First-principles data

CrB-type calcium monosilicide, DFT-r2SCAN optimised structure, c0 < a0 < b0 / LAK / average Fermi velocity: 4.61 ×10⁵ m/s
La2NiGa10 (I4/mmm), r2SCAN structure / LAK / average Fermi velocity: 7.18 ×10⁵ m/s
C40 niobium disilicide (P6_222), r²SCAN geometry / r²SCAN / average Fermi velocity: 4.91 ×10⁵ m/s
CuLaSi (P6_3/mmc), r²SCAN geometry / HSE06 / average Fermi velocity: 5.25 ×10⁵ m/s
Ba3Ge2N2 (P21/m), r2SCAN structure, axes b < a < c / LAK (remark: without dispersion, so weakly bound layers or chains may lie too far apart) / average Fermi velocity: 4.49 ×10⁵ m/s
B2 TlLa, r²SCAN geometry / LAK / average Fermi velocity: 6.67 ×10⁵ m/s
Pu2C3-type dilanthanum tricarbide, r²SCAN geometry / PBEsol / average Fermi velocity: 1.65 ×10⁵ m/s
indium triphosphide (R-3m), r²SCAN geometry / r²SCAN / average Fermi velocity: 5.54 ×10⁵ m/s
SrCa2In2Ge (Cmcm), r2SCAN structure, axes a < b < c / LAK / average Fermi velocity: 5.39 ×10⁵ m/s
OsNbTe4 (Pmn2_1), r2SCAN-optimized geometry with lattice parameters a < b < c / LAK (remark: without dispersion, so weakly bound layers or chains may lie too far apart) / average Fermi velocity: 3.01 ×10⁵ m/s
Cu4La3P4O2 (I4/mmm), r²SCAN geometry / HSE06 / average Fermi velocity: 6.03 ×10⁵ m/s
CdPd5P (P4/mmm), r²SCAN geometry / r²SCAN / average Fermi velocity: 6.75 ×10⁵ m/s
Pb5Ba3 (Cmcm), geometry optimized at the r²SCAN level, axis convention b < a < c / r²SCAN / average Fermi velocity: 3.75 ×10⁵ m/s
calcium diantimonide (P2_1/m), geometry optimized at the r²SCAN level, axis convention b < a < c / LAK (remark: without dispersion, so weakly bound layers or chains may lie too far apart) / average Fermi velocity: 5.40 ×10⁵ m/s
CsCl-type rhodium aluminide, r²SCAN geometry / r²SCAN / average Fermi velocity: 8.76 ×10⁵ m/s
Ga8CoY2 (P4/mmm), r²SCAN geometry / r2SCAN + SOC / average Fermi velocity: 7.56 ×10⁵ m/s